Calculated properties

* Sn$_3$In$_2$Pd$_3$ [R$\bar{3}$m]: PBEsol density of states within about 0.2 eV of the Fermi level 0.363 states/eV per atom
* ZrCa$_5$BaO$_8$ [Immm]: AM05 (remark: doubtful: it includes the strain energy of another functional's geometry) energy of formation -3.07 eV per atom
* NaMgBiI6 [P312]: SevenNet-l3i5+D3(BJ) (machine-learned potential) shear modulus (Hill average) 7.29 GPa, Young's modulus (Hill average) 19.51 GPa, elastic constant C11 32.75 GPa, elastic constant C12 18.12 GPa, elastic constant C13 13.69 GPa, elastic constant C33 26.61 GPa
* SnHgRb$_2$Se$_4$ [I$\bar{4}$2m], at the lattice parameters of K$_2$HgSnSe$_4$: PBEsol bulk modulus 29 GPa
* CsKLaBiS4 [P2/m], on the lattice of CsKLaBiSe4: HSE06 mean distance to the nearest neighbour 3.097 Å, mean distance from the S site to its 3 nearest neighbours 2.948 Å
* CoMn$_4$Ti$_5$ [P4/mmm]: PET-OMat-S (machine-learned potential) elastic constant C44 44.16 GPa, Poisson's ratio (Hill average) 0.337, longitudinal speed of sound in a polycrystal 6.067 km/s, transverse speed of sound in a polycrystal 3.007 km/s, elastic Debye temperature 424.8 K
* GaAg$_2$BSe$_4$ [I$\bar{4}$]: TASK computed band gap 1.91 eV
* V$_2$Mo$_3$ZrN$_6$ [P3m1]: HSE06 density of states within about 0.4 eV of the Fermi level 0.288 states/eV per atom
* W$_2$Ca$_6$N$_6$O [R$\bar{3}$], under 6 GPa pressure: DD-r2SCANH computed smallest direct gap 2.741 eV, median energy of the optical transitions 6.774 eV
* Ruddlesden-Popper Zn$_2$K$_3$F$_7$: GW (G₀W₀@HSE06) computed smallest direct gap 10.39 eV, median energy of the optical transitions 20.88 eV
* Ag$_6$TiY$_2$ [P6/mmm]: LDA (remark: doubtful: it includes the strain energy of another functional's geometry) energy of formation -0.11 eV per atom
* BiCuCo [F$\bar{4}$3m]: optPBE-vdW volume 19.5 Å³ per atom